{"formula": "AuNi5", "sg": "Cmmm, No. 65", "xc": "PET-OMat-S (machine-learned potential)", "average volume per atom [Å3/atom]": 12}
{"formula": "Sr3CaGe4", "sg": "Cm, No. 8", "xc": "r2SCAN", "formation energy [eV atom⁻¹]": -0.7}
{"formula": "SrCaNCl", "sg": "R-3m, No. 166", "xc": "r2SCAN", "electron band mass [m_0]": 0.57}
{"formula": "MgYPt2", "sg": "Fm-3m, No. 225", "xc": "PBEsol", "remark": "without LO-TO splitting", "ω_max(Γ) [1/cm]": 245}
{"formula": "BaRuFeS6", "sg": "P-6m2, No. 187", "xc": "HSE06", "remark": "without LO-TO splitting", "ω_max(Γ) [1/cm]": 443}
{"formula": "Ca2Zn4SiGe3", "sg": "Amm2, No. 38", "xc": "r2SCAN", "average DOS within approximately ±0.4 eV of the Fermi level [states/eV per atom]": 0.226, "highest phonon frequency at q = 0 for the cell used in the calculation [1/cm]": 364.0}
{"formula": "CsLiS", "sg": "R-3m, No. 166", "xc": "RS-DDH", "computed electronic band gap [eV]": 2.7}
{"formula": "Y2O2Te", "sg": "I4/mmm", "case": "+1.6% uniaxial strain along [100]", "xc": "HSE06", "computed electronic band gap [eV]": 1.6}
{"formula": "YLuB2", "sg": "P-1, No. 2", "xc": "PET-OMAD-S (machine-learned potential)", "polycrystalline transverse sound velocity [km s⁻¹]": 2.664, "θ_D from the mean sound velocity [K]": 345.0}
{"formula": "Ga2Al5As4Sb3", "sg": "R3m, No. 160", "xc": "r2SCAN", "formation energy [eV atom⁻¹]": -0.4}
{"formula": "Cu7Sn", "sg": "Fm-3m, No. 225", "xc": "rVV10", "average DOS within approximately ±0.2 eV of the Fermi level [states/eV per atom]": 0.297}
{"formula": "Pb4S3Te", "sg": "Amm2, No. 38", "xc": "SevenNet-0 (machine-learned potential)", "average volume per atom [Å3/atom]": 30}
{"formula": "Ti3InZn2", "sg": "P4/mmm, No. 123", "xc": "PBEsol", "frequency of the lowest Γ-point optical mode (negative values denote imaginary frequencies) [1/cm]": 87.21, "ρ_ab (phonon-limited, 300 K) [μΩ·cm]": 22.85, "ρ_ph(300 K) along c [μΩ·cm]": 46.30, "total EPC strength λ": 0.317, "mean free path l_e of conduction electrons at 300 K [nm]": 4.534}
{"formula": "HgZnSe2", "sg": "P63mc, No. 186", "xc": "r2SCAN", "average volume per atom [Å3/atom]": 26}
{"formula": "RhAg3Zn4", "sg": "P4/mmm, No. 123", "xc": "r2SCAN", "average DOS within approximately ±0.2 eV of the Fermi level [states/eV per atom]": 0.251}
{"formula": "KMnSe2", "sg": "I-4m2, No. 119", "xc": "BEEF-vdW", "formation energy [eV atom⁻¹]": -0.8}
{"formula": "CrHfAs2", "sg": "P-3m1", "case": "-2% biaxial strain in the (0001) plane", "xc": "PBEsol", "average DOS within approximately ±0.4 eV of the Fermi level [states/eV per atom]": 0.483, "highest phonon frequency at q = 0 for the cell used in the calculation [1/cm]": 270.1, "largest on-site spin moment [Bohr magnetons]": 2.556, "strain energy E_s [meV per atom]": 7.095, "average in-plane stress (tensile positive) [GPa]": -3.344}
{"formula": "Fr2MnI2Cl4", "sg": "I4/mmm, No. 139", "xc": "HSE06", "formation energy [eV atom⁻¹]": -1.4}
{"formula": "MgCuZnCdSe4", "sg": "I-4, No. 82", "xc": "HISS", "average DOS within approximately ±0.4 eV of the Fermi level [states/eV per atom]": 0.479, "enthalpy of mixing ΔH_mix from the I-42m end members MgCuZn2Se4 and MgCuCd2Se4 [meV per atom]": 2.481}
{"formula": "Sc3Ir2In", "sg": "P4/mmm, No. 123", "xc": "PET-OMAD-S (machine-learned potential)", "frequency of the lowest Γ-point optical mode (negative values denote imaginary frequencies) [1/cm]": 70.63}
{"formula": "InAl2N3", "sg": "I-4m2, No. 119", "case": "-1.5% axial strain in the [110] direction", "xc": "WC", "computed electronic band gap [eV]": 1.8}
{"formula": "Li2TlI3", "sg": "P-4m2, No. 115", "xc": "HSE06", "computed direct band gap [eV]": 3.987}
{"formula": "GeGaAsSe", "sg": "P3m1, No. 156", "xc": "r²SCAN+rVV10", "remark": "doubtful: it includes the strain energy of another functional's geometry", "formation energy [eV atom⁻¹]": -0.3}
{"formula": "AlPdNiIn", "sg": "F-43m", "xc": "SevenNet-l3i5 (machine-learned potential)", "average volume per atom [Å3/atom]": 15}